Simulation summary

When [Fe(NH₃)₄(H₂O)₂]³⁺ dissolved in water (octahedral, spin multiplicity 6) is calculated with ωB97M-V/SMD//B3LYP-D4 with no outer waters, the Wiberg bond order from Fe to ammonia is 0.28 and the Wiberg bond order from Fe to water is 0.23.